Calculated properties

HSE06 hybrid DFT predicts that a Be-on-Si substitution in alpha-quartz silica [No. 154] (charge -1, spin 1/2, about C1 symmetry, nucleus: Be with 4 O at 1.55 to 1.65 Å, part of the defect, 1.65 Å from the atom with the most spin) has a principal ⁹Be hyperfine value (smallest in size) of 2.60 MHz, a principal ⁹Be hyperfine value (middle in size) of 3.41 MHz and a principal ⁹Be hyperfine value (largest in size) of 5.95 MHz.